First-principles data

Crystal	System	Theory	Kinetic energy of the departing fragment along the normal (at 13.57 fs) [eV]	Kinetic energy of the departing fragment along the normal (at 24.92 fs) [eV]	Kinetic energy of the departing fragment along the normal (at 39.51 fs) [eV]	Kinetic energy of the departing fragment along the normal (at 52.2 fs) [eV]	Kinetic energy of the departing fragment along the normal (at 68.5 fs) [eV]	Kinetic energy of the departing fragment along the normal (at 86.95 fs) [eV]
initially bare Cu(110), then modified (added Cl: 8.4 per nm²)	recoil ejection of Cu from the surface, kick along the outward normal to the Cu atom, which has 7 Cu-Cu and 2 Cu-Cl bonds to the surface and lies 1.82 Å below the highest atom, 0.72 nm² cell at 0 K, one trajectory after a recoil of 6.24 eV, the departing fragment being the kicked atoms with any ligands that hung on them, less any that have broken away	r2SCAN molecular dynamics	5.52	4.70	4.25	3.88	3.19	2.31